Q: What does PBEsol give for tetragonal Mg3Rh4Pd2Ga2Sb (space group I4/mmm)?
A: The modulus of elasticity in shear is 57 GPa and the Young's modulus of elasticity is 152 GPa.

Task: estimate the r²SCAN result for TiSnF6 (space group P-43m).
Answer: volume 20 A^3/atom

Q: What does r²SCAN give for TlCo3O6 (space group C2/m)?
A: The D_calc is 6.99 g/cm³ and the atomization energy per atom is 4.51 eV per atom.

Task: estimate the HSE06 result for tetragonal MgBeC (space group P4/nmm).
Answer: calculated E_g 2.2 eV